DFT results

* tetragonal Ta₈Nb (110) (I4/mmm), 20.9 Å thick: mBEEF work function 4.77 eV
* orthorhombic Zr₆NO₂ (001) (Pnnm), 9.7 Å thick: GGA-PBEsol work function 3.03 eV
* Mg4Pt3 (R-3m), (0001) surface, 7.1 Å film: r²SCAN+SOC theoretical band gap 0.00 eV
* tetragonal Zr₈Au (110) (I4/mmm), 13.5 Å thick: HSE06 theoretical band gap 0.00 eV
* orthorhombic In₂AlBAs₄ (Amm2): MACE-MPA-0 (machine-learned potential) volume 23.9 Å³/atom
* tetragonal TiPt₅P (P4/mmm), Cl(P), 1 out of 4: PET-OMat-S (machine-learned potential) substitution energy 3.70 eV
* orthorhombic ordered Ni₅Al₀.₅In₂.₅ (Immm): GGA-PBEsol formation energy -0.17 eV/atom
* NiSi, slab model of the (001) surface, thickness of about 8 Å, with substitution of the outermost Ni by Pt: LDA work function 4.90 eV
* orthorhombic Ba₃Sr₂Pd (Immm): HSE06 density of states within about 0.2 eV of the Fermi level 0.839 states/eV per atom
* Ca6GeO8 (Fm-3m), neutral Ge interstitial, 30-atom cell: GGA-PBEsol (remark: doubtful) net spin moment of the cell 0.417 μB, largest spin moment on one atom 0.054 μB
* monoclinic Sr₂Ir₂Sn (010) (C2/c), 9.1 Å thick: GGA-PBEsol surface energy 1.08 J/m2
* Ba3Pt4Zn7 (P-1): r²SCAN lattice constant a 4.441 Å, lattice constant b 8.615 Å, lattice constant c 8.750 Å
* monoclinic Ca₃Au₉Sn₂ (C2/m), Sc(Ca) (18-fold site), 1 out of 6: SG4 density of states within about 0.4 eV of the Fermi level 0.401 states/eV per atom
* MgLaNi2P2 (P-3m1): PET-OMat-S (machine-learned potential) bulk modulus 109 GPa
* cubic Ti₂Rh₆B (Fm-3m): optPBE-vdW density of states within about 0.4 eV of the Fermi level 0.566 states/eV per atom
* monoclinic Ge₆TeSe₅ (Cm), V(Se)× (site 3 of 3), 36-atom cell, chemical potentials of the pure elements: GGA-PBEsol formation energy 2.36 eV
* orthorhombic RbKS (Pnma): PET-MAD-S 1.6 (machine-learned potential) volume 32.3 Å³/atom
* monoclinic SiO₂ (P2₁/c), Ge(Si) (site 3 of 4), 1 out of 16: LDA theoretical widest gap near the Fermi level 5.467 eV, theoretical gap between filled and empty levels 5.467 eV; vs experiment: undoped SiO2 (phase not stated): band gap = 9.0 eV (indirect)
* monoclinic CaZr₅N₆ (010) (C2/m), 4.9 Å thick: HSE06 theoretical band gap 0.00 eV
* A15 V₃Co, Ru(V), 1 out of 24: r²SCAN+SOC substitution energy -0.07 eV
* chalcopyrite CuAlS₂ (I-42d), Pt(Cu), 1 out of 8: r²SCAN substitution energy 1.98 eV
* rhombohedral Sc₃Pt₄In (10-10) (R-3m), 4.0 Å thick: r²SCAN+SOC density of states within about 0.2 eV of the Fermi level 0.609 states/eV per atom
* orthorhombic BaMg₂Au (001) (Cmcm), 12.6 Å thick: HSE06 density of states within about 0.2 eV of the Fermi level 0.512 states/eV per atom
* TiTa6W5 (Immm), (001) surface, 13.6 Å film: GGA-PBEsol surface energy 3.06 J/m2
* CaIrO₃, slab model of the (001) surface, thickness t ≈ 10 Å: r²SCAN work function 4.65 eV
* CsBr3 (R-3m), (11-20) surface, 16.0 Å film: r²SCAN+D3(BJ)-ATM+SOC electron affinity 4.23 eV
* rhombohedral ordered Cs₀.₂Rb₀.₈I (11-20) (R-3m), 10.4 Å thick: HSE06 theoretical band gap 4.37 eV
* tavorite LiFeSO₄F, Te(S), 1 out of 4: HISS theoretical gap between filled and empty levels 2.236 eV, net spin moment of the cell 2 μB, largest spin moment on one atom 4.128 μB
* monoclinic Sr₃Cu₂In₄ (110) (C2/m), 17.2 Å thick: HSE06 theoretical band gap 0.00 eV
* triclinic CdSnGePAs (P1), Te(As), 1 out of 7: optPBE-vdW density of states within about 0.4 eV of the Fermi level 0.154 states/eV per atom
* rhombohedral Hf₂V₃Co (R-3m): GGA-PBEsol (remark: doubtful: the average over energy may be far from the value at the Fermi level itself, and can even change the other way) density of states within about 0.4 eV of the Fermi level 1.016 states/eV per atom
* monoclinic ZnInGeAs₃ (Cm), Ga(Zn), 1 out of 6: r²SCAN lattice constant a 13.55 Å, lattice constant b 4.160 Å, lattice constant c 5.791 Å, mean distance from the doped site to its 4 nearest neighbours 2.478 Å, change in volume per atom 0.583 %